{"compound": "D022 NbAl3", "space_group": "I4/mmm", "method": "MACE-MPA-0 (machine-learned potential)", "volume [Å³/atom]": 15.5}